r2SCAN on HSE06 geometries run on monoclinic HfO2, substitutional Sn impurity at the Hf site neighboring a substitutional C impurity at the O site (Sn_{Hf}–C_{O}), charge +1, spin 1/2, on the O site with 3 Hf at a mean 2.08 Å, about C1 symmetry, nucleus: O with 1 C at 1.41 Å and 2 Hf at 2.13 to 2.22 Å, 1.41 Å from the atom with the most spin (remark: this charge is never the stable one; the sign means little, as η is near 1) finished: quadrupole coupling eQVzz/h of ¹⁷O = -7.96 MHz
DD-PBE0 on HSE06 geometries run on HfSiO4 [I41/amd], F on O's site next to a vacancy of O, charge -2, spin 1/2, about Cs symmetry, nucleus: O with 1 Si at 1.62 Å and 2 Hf at 2.11 to 2.25 Å, 3.91 Å from the atom with the most spin, mean of 2 alike (remark: the sign means little, as η is near 1) finished: quadrupole coupling eQVzz/h of ¹⁷O = 2.59 MHz
r2SCAN on HSE06 geometries run on monoclinic Ga2O3, O vacancy defect neighboring a substitutional S impurity at the O site (Vac_{O}–S_{O}), charge +1, spin 1/2, on the O site with 3 Ga at a mean 1.91 Å and the O site with 3 Ga at a mean 1.91 Å, about C1 symmetry, nucleus: O with 3 Ga at 1.84 to 1.95 Å, 1.85 Å from the atom with the most spin (remark: this charge is never the stable one) finished: quadrupole coupling eQVzz/h of ¹⁷O = 6.47 MHz, net spin on the atom (in its Voronoi cell) = 0.043 electrons
r2SCAN on HSE06 geometries run on α-Al2O3 [No. 167], substitutional La impurity at the Al site neighboring a substitutional C impurity at the Al site (La_{Al}–C_{Al}), charge -2, spin 1/2, about C1 symmetry, nucleus: O with 4 Al at 1.84 to 1.99 Å, 2.37 Å from the atom with the most spin finished: quadrupole coupling eQVzz/h of ¹⁷O = 2.53 MHz, net spin on the atom (in its Voronoi cell) = 0.037 electrons
r2SCAN on HSE06 geometries run on B1 MgO, O vacancy defect neighboring a substitutional Na impurity at the Mg site (Vac_{O}–Na_{Mg}), charge 0, spin 1/2, about C4v symmetry, nucleus: O with 6 Mg at 2.09 to 2.11 Å, 6.33 Å from the atom with the most spin, mean of 4 alike finished: quadrupole coupling eQVzz/h of ¹⁷O = 0.09 MHz, net spin on the atom (in its Voronoi cell) = 0.001 electrons
DD-PBE0 on HSE06 geometries run on zircon-type ZrSiO4, substitutional La impurity at the Zr site neighboring a substitutional F impurity at the O site (La_{Zr}–F_{O}), charge -1, spin 1/2, about Cs symmetry, nucleus: O with 1 Si at 1.60 Å and 2 Zr at 2.14 to 2.21 Å, 2.14 Å from the atom with the most spin (remark: this charge is never the stable one; the sign means little, as η is near 1) finished: quadrupole coupling eQVzz/h of ¹⁷O = -2.77 MHz
PBEsol on HSE06 geometries run on B4 ZnO, substitutional Li impurity at the Zn site neighboring a substitutional Ag impurity at the Zn site (Li_{Zn}–Ag_{Zn}), charge -1, spin 1/2, about Cs symmetry, nucleus: O with 3 Zn at 1.94 to 1.95 Å and 1 Ag at 2.31 Å, 2.31 Å from the atom with the most spin, mean of 2 alike (remark: the sign means little, as η is near 1) finished: quadrupole coupling eQVzz/h of ¹⁷O = 1.10 MHz
r2SCAN on HSE06 geometries run on argutite (GeO2), substitutional Tc impurity at the Ge site (Tc_{Ge}), charge +2, spin 1/2, about D2h symmetry, nucleus: O with 1 Tc at 1.88 Å and 2 Ge at 1.92 to 1.99 Å, 1.88 Å from the atom with the most spin, mean of 4 alike finished: quadrupole coupling eQVzz/h of ¹⁷O = 2.52 MHz, net spin on the atom (in its Voronoi cell) = 0.022 electrons
r2SCAN on HSE06 geometries run on baddeleyite (ZrO2), substitutional N impurity at the O site neighboring a substitutional Mg impurity at the Zr site (N_{O}–Mg_{Zr}), charge 0, spin 1/2, on the O site with 3 Zr at a mean 2.09 Å, about C1 symmetry, nucleus: O with 1 N at 1.37 Å, 1 Mg at 2.16 Å and 1 Zr at 2.22 Å, 1.37 Å from the atom with the most spin finished: quadrupole coupling eQVzz/h of ¹⁷O = -12.1 MHz, net spin on the atom (in its Voronoi cell) = 0.184 electrons
r2SCAN on HSE06 geometries run on rutile TiO2 [No. 136], substitutional Ru impurity at the Ti site (Ru_{Ti}), charge +1, spin 3/2, about D2h symmetry, nucleus: O with 3 Ti at 1.94 to 1.99 Å, 4.57 Å from the atom with the most spin, mean of 8 alike (remark: the sign means little, as η is near 1) finished: quadrupole coupling eQVzz/h of ¹⁷O = 1.21 MHz
r2SCAN on HSE06 geometries run on HfZrO4 [No. 7], O vacancy defect neighboring a substitutional Sc impurity at the Hf site (Vac_{O}–Sc_{Hf}), polar orthorhombic phase, Hf and Zr in alternate (001) planes, charge +2, spin 1/2, on the O site with 2 Hf and 1 Zr at a mean 2.11 Å, about C1 symmetry, nucleus: O with 1 Hf at 2.09 Å and 2 Zr at 2.10 to 2.16 Å, 2.6 Å from the atom with the most spin finished: quadrupole coupling eQVzz/h of ¹⁷O = 1.14 MHz, net spin on the atom (in its Voronoi cell) = 0.046 electrons
r2SCAN on HSE06 geometries run on hexagonal La2O3 [P-3m1], Co on La's site, charge -1, spin 3/2, about C3v symmetry, nucleus: O with 5 La at 2.41 to 2.82 Å, 3.55 Å from the atom with the most spin, mean of 3 alike finished: quadrupole coupling eQVzz/h of ¹⁷O = 1.26 MHz, net spin on the atom (in its Voronoi cell) = 0.003 electrons